DFT (r2SCAN) predicts that Rb3KBa4Ti4Nb4O24 (R3m) has a maximum e31,f of 19.73 C/m2 and a max. harvester FoM e31,f²/ε of 180.1 GPa.